Computed values

Within r2SCAN+rVV10, Rb6OBr3 (R-3c) is found to have a number of electrons per f.u. not assigned to any atom of 0.42.

Ti6IrPd (I4/mmm) was studied in r2SCAN meta-GGA, where its number of electrons per f.u. not assigned to any atom equals 0.37.